crystal	symmetry	system	method	remark	result	measured
rhombohedral NiFe	#160	-	DFT (PBEsol)	-	average DOS within approximately ±0.4 eV of the Fermi level 1.160 states/eV per atom; spin polarization near EF -30.11 %; maximum local spin moment 2.483 μ_B	Fe0.5Ni0.5 (alloy, Fm-3m): ordered moment 2.6 μB (for Fe, neutron diffraction and magnetometry)
rhombohedral RbAu3Si	#146	neutral Au monovacancy, 35-atom cell, from the pure elements	PET-MAD-S 1.6+D3(BJ) (machine-learned potential)	-	E_form 0.17 eV	-
orthorhombic TlCuZrSe3(110)	#63	7.4 Å film	DFT (PBEsol)	-	ionization energy 5.17 eV	-
hexagonal Na3TeH	#194	Sb substituting for Te, 1 in 6	r2SCAN meta-GGA	-	substitution energy 2.57 eV	-
orthorhombic Zr3Ni4Si4	#71	Ti substituting for Zr (12-fold site), 1 in 9	DFT-LDA	doubtful: it includes the strain energy of another functional's geometry	substitution energy 0.42 eV	-
rhombohedral Ba2MgN6Ge6O6	#148	-	MACE-MPA-0 (machine-learned potential)	-	volume 15.6 Å³/atom	-
ZrP2O6F2	-	H substituting for F in a sheet, 1 in 6	HISS	-	calculated width of the largest electronic gap close to EF 7.152 eV; calculated gap between the highest occupied and lowest unoccupied levels 7.152 eV	-
tetragonal Mn2FeCo2Ni7	#99	Mo substituting for Mn (next to 12 Ni), 1 in 8	DFT (PBEsol)	-	length of lattice vector a 3.503 Å; unit-cell edge length c 10.51 Å; average distance from the dopant site to its 12 nearest neighbors 2.488 Å; per-atom volume change ΔV/V0 0.809 %	-
monoclinic Mn6N	#12	neutral N monovacancy, 28-atom cell	r2SCAN+rVV10	-	average DOS within approximately ±0.4 eV of the Fermi level 1.130 states/eV per atom	-
MgCdS2	Pmmn	(010) surface, 13.2 Å film	MS2	doubtful: it includes the strain energy of another functional's geometry	surface energy 0.43 J m⁻²	-
orthorhombic Cd5S3Te2(100)	#44	8.6 Å film	MS-B86bl	-	E_vac − E_CBM 3.77 eV	-
tetragonal Cu2CrSe4	#121	two-dimensional structure, 3 layers	r2SCAN meta-GGA	-	E_vac − E_CBM 4.88 eV	-
tetragonal ScTi2PtN(100)	#140	5.7 Å film	optB88-vdW	-	average DOS within approximately ±0.2 eV of the Fermi level 0.839 states/eV per atom	-
orthorhombic Ni4Al	#74	-	PET-OMat-S (machine-learned potential)	-	formation enthalpy -0.27 eV/atom	-
monoclinic Pt2Co5Al7	#10	-	r2SCAN meta-GGA	-	theoretical density 8.448 g/cm^3; ⟨dNN⟩ 2.474 Å; length of lattice vector a 6.491 Å; unit cell dimension b 2.925 Å; unit-cell edge length c 9.131 Å; conventional unit-cell parameter β 97.85 deg	-
Li2CaBr4	C2/m	(010) surface, 8.5 Å film	HSE06 hybrid DFT	-	ionization energy 7.53 eV	-
LaAu4Ag2	I4/mmm	Pb substituting for Ag, 25% Pb	rev-vdW-DF2	-	average DOS within approximately ±0.4 eV of the Fermi level 0.418 states/eV per atom	-
rhombohedral Pb4S2SeTe(10-10)	#166	6.2 Å film	DFT (PBEsol)	-	surface energy 0.44 J m⁻²	-
trigonal TiTa2Ru6Al3	#164	-	PET-OMat-S (machine-learned potential)	-	formation enthalpy -0.74 eV/atom	-
Ga6AlAsSb6	R3m	neutral Sb vacancy (site 1 of 6), 42-atom cell, from the pure elements	WC	doubtful: it includes the strain energy of another functional's geometry	E_form 2.47 eV	-
Fe6Ge2P	P-62m	(10-10) surface, 16.4 Å film	HSE06 hybrid DFT	-	average DOS within approximately ±0.2 eV of the Fermi level 0.296 states/eV per atom; spin polarization near EF 8.27 %; maximum local spin moment 3.099 μ_B	-
Mg4In5Ga	-	(001) film, about 14 Å thick (on the ordered crystal's own axes), with Pb for the outermost In	HSE06 hybrid DFT	-	calculated Eg 0.00 eV	-
monoclinic Cu2Ni3Sn2(010)	#8	9.7 Å film	DFT (PBEsol)	-	average DOS within approximately ±0.2 eV of the Fermi level 0.704 states/eV per atom	-
Ru4Rh	P-3m1	(10-11) surface, 9.3 Å film	HISS	-	work function 4.64 eV	-